GAM predicts that AlZn$_{3}$ScO$_{6}$ [#160] has an electron effective mass of 0.36 m₀.
r2SCAN meta-GGA gives In$_{2}$Ca$_{2}$O$_{5}$ [#121] an electron effective mass of 0.33 m₀.
rev-vdW-DF2 gives Al$_{2}$Ga$_{2}$Ba$_{2}$Se$_{7}$S [#8] an electron effective mass of 0.32 m₀.
HLE17 predicts that PoSe$_{2}$ [#12] (remark: doubtful) has an electron effective mass of 0.19 m₀.
r2SCAN meta-GGA predicts that IrNaSe$_{2}$ [#160] has an electron effective mass of 0.30 m₀.
r2SCAN+D3(BJ)-ATM gives InGaK$_{2}$O$_{4}$ [#10] an electron effective mass of 0.33 m₀.
GGA-PBEsol predicts that ZnHgMg$_{2}$Te$_{2}$Se$_{2}$ [#25] has an electron effective mass of 0.10 m₀.
HSE06 hybrid DFT gives HgAg$_{2}$GeTe$_{4}$ [#121] (remark: doubtful: the gap is so narrow that the bands may be inverted) an electron effective mass of 0.03 m₀.